Computed values

Calculations on sarcopside-type Ni3(PO4)2 with r²SCAN+U (remark: without scattering by spins) yield a lattice thermal conductivity along the a axis at room temperature from the Boltzmann transport equation with r2SCAN+U of 7.31 W m⁻¹ K⁻¹, a r2SCAN+U phonon thermal conductivity in the b direction at room temperature from the Boltzmann transport equation of 10.28 W m⁻¹ K⁻¹, a κph ∥ c (300 K, BTE, r2SCAN with Hubbard U) of 7.87 W m⁻¹ K⁻¹, a largest principal value of the r2SCAN+U BTE lattice thermal conductivity tensor at room temperature of 10.28 W m⁻¹ K⁻¹ and an average κL at room temperature without isotope scattering (r2SCAN+U, phonon BTE) of 8.55 W m⁻¹ K⁻¹. With r²SCAN+U, we obtain for trigonal Ti2V4O9 (P-3c1, trigonal) (remark: without scattering by spins) a lattice thermal conductivity along the a axis at room temperature from the Boltzmann transport equation with r2SCAN+U of 15.51 W m⁻¹ K⁻¹, a r2SCAN+U phonon thermal conductivity in the b direction at room temperature from the Boltzmann transport equation of 15.51 W m⁻¹ K⁻¹, a κph ∥ c (300 K, BTE, r2SCAN with Hubbard U) of 14.10 W m⁻¹ K⁻¹, a largest principal value of the r2SCAN+U BTE lattice thermal conductivity tensor at room temperature of 15.51 W m⁻¹ K⁻¹ and an average κL at room temperature without isotope scattering (r2SCAN+U, phonon BTE) of 15.23 W m⁻¹ K⁻¹. Calculations on orthorhombic Zn2VO4 (Imma, orthorhombic) with r²SCAN+U (remark: without scattering by spins) yield a lattice thermal conductivity along the a axis at room temperature from the Boltzmann transport equation with r2SCAN+U of 8.67 W m⁻¹ K⁻¹, a r2SCAN+U phonon thermal conductivity in the b direction at room temperature from the Boltzmann transport equation of 6.08 W m⁻¹ K⁻¹, a κph ∥ c (300 K, BTE, r2SCAN with Hubbard U) of 5.78 W m⁻¹ K⁻¹, a largest principal value of the r2SCAN+U BTE lattice thermal conductivity tensor at room temperature of 8.67 W m⁻¹ K⁻¹ and an average κL at room temperature without isotope scattering (r2SCAN+U, phonon BTE) of 6.90 W m⁻¹ K⁻¹. Experiment gives NiO (Fm-3m) a thermal conductivity of 0.4 W/(cm K) (273 K) and a thermal conductivity of 0.37 W/(cm K) (single crystal, 310 K). With r²SCAN+U, we obtain for cubic NiO (Fm-3m, cubic) (remark: without scattering by spins) a lattice thermal conductivity along the a axis at room temperature from the Boltzmann transport equation with r2SCAN+U of 42.23 W m⁻¹ K⁻¹, a r2SCAN+U phonon thermal conductivity in the b direction at room temperature from the Boltzmann transport equation of 42.23 W m⁻¹ K⁻¹, a κph ∥ c (300 K, BTE, r2SCAN with Hubbard U) of 42.23 W m⁻¹ K⁻¹, a largest principal value of the r2SCAN+U BTE lattice thermal conductivity tensor at room temperature of 42.23 W m⁻¹ K⁻¹ and an average κL at room temperature without isotope scattering (r2SCAN+U, phonon BTE) of 43.92 W m⁻¹ K⁻¹. With r²SCAN+U, we obtain for monoclinic Mg2FeNb2O8 (C2/c, monoclinic) (remark: without scattering by spins) a lattice thermal conductivity along the a axis at room temperature from the Boltzmann transport equation with r2SCAN+U of 4.03 W m⁻¹ K⁻¹, a r2SCAN+U phonon thermal conductivity in the b direction at room temperature from the Boltzmann transport equation of 4.45 W m⁻¹ K⁻¹, a κph ∥ c (300 K, BTE, r2SCAN with Hubbard U) of 5.63 W m⁻¹ K⁻¹, a largest principal value of the r2SCAN+U BTE lattice thermal conductivity tensor at room temperature of 5.80 W m⁻¹ K⁻¹ and an average κL at room temperature without isotope scattering (r2SCAN+U, phonon BTE) of 4.72 W m⁻¹ K⁻¹. With r²SCAN+U, we obtain for trigonal Zn4CoO5 (P3m1, trigonal) (remark: without scattering by spins) a lattice thermal conductivity along the a axis at room temperature from the Boltzmann transport equation with r2SCAN+U of 41.33 W m⁻¹ K⁻¹, a r2SCAN+U phonon thermal conductivity in the b direction at room temperature from the Boltzmann transport equation of 41.33 W m⁻¹ K⁻¹, a κph ∥ c (300 K, BTE, r2SCAN with Hubbard U) of 36.33 W m⁻¹ K⁻¹, a largest principal value of the r2SCAN+U BTE lattice thermal conductivity tensor at room temperature of 41.33 W m⁻¹ K⁻¹ and an average κL at room temperature without isotope scattering (r2SCAN+U, phonon BTE) of 43.53 W m⁻¹ K⁻¹. With r²SCAN+U, we obtain for triclinic SrMgNi(PO4)2 (P-1, triclinic) (remark: without scattering by spins) a lattice thermal conductivity along the a axis at room temperature from the Boltzmann transport equation with r2SCAN+U of 3.16 W m⁻¹ K⁻¹, a r2SCAN+U phonon thermal conductivity in the b direction at room temperature from the Boltzmann transport equation of 2.47 W m⁻¹ K⁻¹, a κph ∥ c (300 K, BTE, r2SCAN with Hubbard U) of 2.49 W m⁻¹ K⁻¹, a largest principal value of the r2SCAN+U BTE lattice thermal conductivity tensor at room temperature of 3.31 W m⁻¹ K⁻¹ and an average κL at room temperature without isotope scattering (r2SCAN+U, phonon BTE) of 2.76 W m⁻¹ K⁻¹. With r²SCAN+U, we obtain for rhombohedral TiVO3 (R3c, rhombohedral) (remark: without scattering by spins) a lattice thermal conductivity along the a axis at room temperature from the Boltzmann transport equation with r2SCAN+U of 14.05 W m⁻¹ K⁻¹, a r2SCAN+U phonon thermal conductivity in the b direction at room temperature from the Boltzmann transport equation of 14.05 W m⁻¹ K⁻¹, a κph ∥ c (300 K, BTE, r2SCAN with Hubbard U) of 16.82 W m⁻¹ K⁻¹, a largest principal value of the r2SCAN+U BTE lattice thermal conductivity tensor at room temperature of 16.82 W m⁻¹ K⁻¹ and an average κL at room temperature without isotope scattering (r2SCAN+U, phonon BTE) of 15.05 W m⁻¹ K⁻¹. With r²SCAN+U, we obtain for α-Cu(IO3)2 (remark: without scattering by spins) a lattice thermal conductivity along the a axis at room temperature from the Boltzmann transport equation with r2SCAN+U of 1.80 W m⁻¹ K⁻¹, a r2SCAN+U phonon thermal conductivity in the b direction at room temperature from the Boltzmann transport equation of 1.19 W m⁻¹ K⁻¹, a κph ∥ c (300 K, BTE, r2SCAN with Hubbard U) of 1.75 W m⁻¹ K⁻¹, a largest principal value of the r2SCAN+U BTE lattice thermal conductivity tensor at room temperature of 2.17 W m⁻¹ K⁻¹ and an average κL at room temperature without isotope scattering (r2SCAN+U, phonon BTE) of 1.61 W m⁻¹ K⁻¹. With r²SCAN+U, we obtain for orthorhombic MnFeO3 (Ibca, orthorhombic) (remark: without scattering by spins) a lattice thermal conductivity along the a axis at room temperature from the Boltzmann transport equation with r2SCAN+U of 8.99 W m⁻¹ K⁻¹, a r2SCAN+U phonon thermal conductivity in the b direction at room temperature from the Boltzmann transport equation of 7.94 W m⁻¹ K⁻¹, a κph ∥ c (300 K, BTE, r2SCAN with Hubbard U) of 8.70 W m⁻¹ K⁻¹, a largest principal value of the r2SCAN+U BTE lattice thermal conductivity tensor at room temperature of 8.99 W m⁻¹ K⁻¹ and an average κL at room temperature without isotope scattering (r2SCAN+U, phonon BTE) of 8.55 W m⁻¹ K⁻¹. Calculations on orthorhombic CaCo2Mn2O8 (Imm2, orthorhombic) with r²SCAN+U (remark: without scattering by spins) yield a lattice thermal conductivity along the a axis at room temperature from the Boltzmann transport equation with r2SCAN+U of 9.83 W m⁻¹ K⁻¹, a r2SCAN+U phonon thermal conductivity in the b direction at room temperature from the Boltzmann transport equation of 12.55 W m⁻¹ K⁻¹, a κph ∥ c (300 K, BTE, r2SCAN with Hubbard U) of 10.15 W m⁻¹ K⁻¹, a largest principal value of the r2SCAN+U BTE lattice thermal conductivity tensor at room temperature of 12.55 W m⁻¹ K⁻¹ and an average κL at room temperature without isotope scattering (r2SCAN+U, phonon BTE) of 10.88 W m⁻¹ K⁻¹. With r²SCAN+U, we obtain for α-NiMoO4 (C2/m, monoclinic) (remark: without scattering by spins) a lattice thermal conductivity along the a axis at room temperature from the Boltzmann transport equation with r2SCAN+U of 5.18 W m⁻¹ K⁻¹, a r2SCAN+U phonon thermal conductivity in the b direction at room temperature from the Boltzmann transport equation of 4.29 W m⁻¹ K⁻¹, a κph ∥ c (300 K, BTE, r2SCAN with Hubbard U) of 5.57 W m⁻¹ K⁻¹, a largest principal value of the r2SCAN+U BTE lattice thermal conductivity tensor at room temperature of 5.60 W m⁻¹ K⁻¹ and an average κL at room temperature without isotope scattering (r2SCAN+U, phonon BTE) of 5.06 W m⁻¹ K⁻¹.